GaAs (F-43m, No. 216), (111)[11-2] shear loading, all other σij = 0 by r2SCAN => length of the most stretched Ga–As bond at 0% shear strain 2.455 Å, length of the most stretched Ga–As bond at 1.4% shear strain 2.455 Å, length of the most stretched Ga–As bond at 3.5% shear strain 2.457 Å, length of the most stretched Ga–As bond at 7% shear strain 2.460 Å, length of the most stretched Ga–As bond at 10.5% shear strain 2.466 Å, length of the most stretched Ga–As bond at 14% shear strain 2.474 Å
amorphous HfO2 with 6.7 OH per nm², carrying the product of MoOCl4 → MoOCl3* + Cl*, reaction MoOCl3* + H2 → MoHOCl2* + HCl, 1.19 nm² cell, gas at 10 Pa by transition-state theory on HSE06-D3(BJ)//r2SCAN+rVV10 (remark: not checked against measurements; one patch of a glass that a learned potential made; other bonds change too; the precursor's own reaction is doubtful; the reference surface relaxed to a lower form) => Arrhenius activation energy for desorption of the gaseous product at 250 °C 0.25 eV, log10 of the rate coefficient for desorption of the gaseous product in s⁻¹ at 250 °C 12.7
melt-quenched amorphous InGaZnO4 (quench rate 3 K/ps), O atom (bonded to 1 In and 2 Ga; 3.58 Å from the defect) at an O vacancy (charge +2; the missing O was bonded to 2 Ga and 2 Zn; nearest metals Ga at 2.1 Å, Zn at 2.2 Å, Zn at 2.3 Å, Ga at 2.3 Å and In at 3.4 Å) by HSE06 on r2SCAN geometries (remark: such values missed their lab check; a learned potential made the glass) => ¹⁷O quadrupolar coupling constant C_Q 5.47 MHz
interstitial Al in amorphous W50Si20N30, seeded in the largest open-volume sites and relaxed, site-averaged by PBEsol on r2SCAN geometries (remark: the same calculation in r2SCAN missed its lab check; a learned potential made the glass; the glass settled further at some sites; single hops understate the barrier to diffusion) => minimum migration energy for one hop 1.30 eV, formation energy of the saddle-point configuration of the lowest-barrier hop, with μ_Al = E(bulk Al) 0.99 eV
low-density a-SiO2, one Ne atom, static geometry at the minimum-energy site of one simulation cell, centre 3.07 Å from the closest atom of the guest-free glass, closest contact Ne···O = 3.08 Å by r2SCAN+rVV10 (remark: the glass is a bond-switching model) => net charge on the Ne atom by Bader partitioning -0.01 e, Δr_max of the host atoms 0.03 Å, glass strain energy 0.00 eV
Al–Gd co-doped polar o-phase ZrO2 (Pca2_1) with Al on 3.12% and Gd on 3.12% of cation sites, compensated by vacancies on 1.56% of O sites, stress-free cell, one SQS of composition Zr30AlGdO63, uniform +P to -P reversal, polar ↔ spacer layers by r2SCAN (remark: the same calculation in r2SCAN+rVV10 missed its lab check; real films switch at far lower fields) => intrinsic coercive field from the maximum slope of the switching path, forward 6.9 MV/cm, intrinsic coercive field from the maximum slope of the switching path, backward 4.4 MV/cm
the reaction Ru(C6H6)(chd)* + O* → Ru(cyclo[CCHCHCHCHCH])(chd)* + OH* on Ru(0001), chd: 1,3-cyclohexadiene by harmonic transition-state theory on RPBE//rev-vdW-DF2 => log10 k_fwd (s⁻¹ per site, unit coverages) at 200 °C -1.8, log10 k_fwd (s⁻¹ per site, unit coverages) at 300 °C 0.8, log10 k_fwd (s⁻¹ per site, unit coverages) at 400 °C 2.6, base-10 logarithm of the per-site reverse rate constant in s⁻¹ at 300 °C and unit coverages -8.9
wurtzite BeO (P6_3mc, No. 186), boron–vacancy complex (B(Be)–V(Be)), charge state +1, C1 symmetry by HSE06 at r2SCAN's lattice => length of the shortest B–O bond at the defect center 1.428 Å
initially bare CoSi2(111), ending in a Si-Co-Si trilayer, after adsorbing 3.6 F per nm², reaction 1/2 F2(g) → F(surface), A = 1.10 nm² per surface cell by r2SCAN+rVV10 (remark: not checked against measurements) => mean differential reaction energy over the range from zero to this coverage -4.14 eV, mean energy change of the reaction on going from 0.9 nm⁻² to this coverage -4.16 eV
hydrogen-occupied oxygen vacancy (one H) in a-In-Sn-Zn-O, metal atomic ratio In:Sn:Zn = 3:1:2, averaged over sites by HSE06 (remark: a learned potential made the glass; not checked against measurements) => insertion energy per H into the vacancy from H2 gas, empty charge state 0, filled charge state +1, EF = CBM (negative means favourable) -0.59 eV, insertion energy per H into the vacancy from H2 gas, empty charge state +2, filled charge state +1, EF = CBM (negative means favourable) 0.04 eV
AlAs, copper substituting for aluminum (Cu(Al)) by DD-RSH-CAM (remark: less sure for a partly filled d or f shell; this method missed its lab check) => (2-/1-) CTL above the VBM 1.56 eV, (2-/1-) CTL below the CBM 0.67 eV
aqueous cleavage of the Si-H bond of Si(OH)-H on an edge of a ten-atom cage cut from silicon and capped with H, as on a (100) face (a cluster model of silicon) by OH⁻, 1 M etchant, 3 more waters treated explicitly, associative channel by ωB97M-V/SMD//B3LYP-D4 (remark: this method missed its lab check) => gas-phase electronic component of the free-energy barrier at 25 °C 39.0 kJ/mol, continuum solvation contribution to the Gibbs energy of activation at 25 °C 20.0 kJ/mol, zero-point correction to the Gibbs free energy barrier at 25 °C -1.8 kJ/mol, thermal enthalpy contribution to ΔG‡ at 25 °C -4.0 kJ/mol, entropic contribution (−TΔS‡) to the Gibbs free energy of activation at 25 °C 11.9 kJ/mol
AlHBr2 adsorbed on W(110) by RPBE//rev-vdW-DF2 (remark: the same calculation in rev-vdW-DF2 missed its lab check on binding energies; some starts fell apart, so it may be short-lived) => Gibbs adsorption energy within the harmonic approximation at 200 °C and 10 Pa -0.70 eV, Gibbs adsorption energy within the harmonic approximation at 300 °C and 10 Pa -0.44 eV, Gibbs adsorption energy within the harmonic approximation at 400 °C and 10 Pa -0.18 eV
gas-phase dissociative electron attachment e⁻ + SbH2Me → SbH2 + CH3⁻ by PBE0-D3(BJ)//ωB97X-D3(BJ) (remark: not checked against measurements) => 0 K thermochemical threshold energy 2.43 eV
a-Hf2Si2O5N2, reaction Hf-N + HF → Hf-F + H-N of one molecule with one Hf-N bond, at one 2.33 Å bond picked for a low transition state, with the attacked Hf bonded to 3 N and 2 O, and the leaving N to 2 Si and 2 Hf at angles of 85°, 87° and 141° to the bond by PBE0-D3(BJ) on r2SCAN+rVV10 geometries (remark: the same calculation in r2SCAN+rVV10 missed its lab check on reaction energies; a learned potential made the glass; other bonds change too; the search is unsure in glasses with a metal; the molecule falls apart with no barrier; the attacked bond doesn't fully break) => energy of the product minus that of the free molecule plus the empty glass -1.34 eV
the reaction 1/2 NiSi(s) + Si2Cl6(g) → 1/2 NiSi2(s) + 3/2 SiCl4(g) by RPBE//rev-vdW-DF2 (remark: not checked against measurements) => reaction energy (electronic) -0.12 eV, thermodynamic driving force as ΔG of reaction at 200 °C, each gas at 1 bar -0.39 eV, thermodynamic driving force as ΔG of reaction at 300 °C, each gas at 1 bar -0.44 eV, thermodynamic driving force as ΔG of reaction at 400 °C, each gas at 1 bar -0.49 eV
amorphous Ga2O3, O atom (bonded to 3 Ga; 2.70 Å from the defect) at an O vacancy (charge 0; the missing O was bonded to 3 Ga; nearest metals Ga at 1.3 Å, Ga at 1.8 Å, Ga at 1.9 Å, Ga at 3.2 Å and Ga at 3.4 Å) by r2SCAN (remark: such values missed their lab check; a learned potential made the glass; includes a lasting rearrangement of the glass) => ¹⁷O quadrupolar coupling constant C_Q 5.11 MHz, electric field gradient asymmetry parameter 0.69
MoCl5 adsorbed on Si(100)-(2×1) with one NH2 and one H per dimer, all NH2 on the same side of the row, non-dissociative adsorption, θ = 0.85 nm⁻² by r2SCAN+rVV10 (remark: not checked against measurements; partly dissociated, with a bond stretched by over 18%; a bond of the surface opens) => E_slab+ads − E_slab − E_ads,free -1.80 eV
Ta3N5 (Cmcm, No. 63), interstitial fluorine (F(i)) by r2SCAN with HSE06 band edges (remark: a lower state may be missing; the guest may have taken a host atom's site) => (1+/3+) CTL above the VBM 0.81 eV, (1+/3+) CTL below the CBM 1.46 eV, (1-/1+) CTL above the VBM 1.20 eV, (1-/1+) CTL below the CBM 1.07 eV
magnesium-doped ZrO2 in the polar Pca2_1 phase, Mg on 9.38% of cation sites with compensating V_O on 4.69% of O sites, zero pressure, one Zr29Mg3O61 SQS by HSE06 (remark: not checked against measurements; a more distorted form of the stress-free polar phase is lower) => theoretical band gap Eg (counting any defect levels) 5.18 eV
amorphous 1:2:1 indium-gallium-zinc oxide, O atom (bonded to 2 In and 2 Ga; to 2 In and 1 Ga without the defect; 2.62 Å from the defect) at an O vacancy holding one H (charge -1; as H on metal; the missing O was bonded to 2 In and 1 Ga; nearest metals Ga at 1.6 Å, In at 1.9 Å, In at 2.3 Å, In at 3.2 Å and Zn at 3.3 Å) by r2SCAN (remark: not checked against measurements; a learned potential made the glass; metals trap two of the electrons, and in HSE06 such forms are almost never as stable as charge +1; without the cell's charged background, about 0.2 eV higher per unit of positive charge; with the core hole its sign may differ) => initial-state O 1s core-level shift (CLS) from the mean O binding energy in the defect-free film -0.19 eV, defect-induced initial-state shift in the O 1s binding energy of the same atom 0.18 eV
bare Ir(111), Si atom (in C3H9Si; bonded to 3 C, and to Ir of the surface) of reacted SiHMe3 (split into C3H9Si (on Ir) and H (on Ir)), coverage 0.98 per nm² by r2SCAN+rVV10 (remark: other products may be lower) => length of the Si–C bond 1.88 Å, adsorbate–surface Si–Ir bond length 2.43 Å, vertical offset Δz from the highest non-H atom of the pre-adsorption surface 2.6 Å
tetragonal (P42/nmc) Hf0.5Zr0.5O2 with Ga on 12.5% of the cation sites and Nb on 12.5% of the cation sites, stress-free, one quasi-random Hf12Zr12Ga4Nb4O64 cell by r2SCAN+rVV10 (remark: not checked against measurements; the tetragonal cell is distorted, and is tetragonal only on average) => orientationally averaged ε∞ 4.96
gaseous Hf(OH)4 by PBE0-D3(BJ) => dipole moment 0.01 D, HOMO level -8.64 eV, theoretical HOMO–LUMO gap 8.15 eV, zero point energy 127.1 kJ/mol, standard entropy S° at 298 K 417 J/(mol K), ω of the strongest IR band (harmonic) 4024 cm-1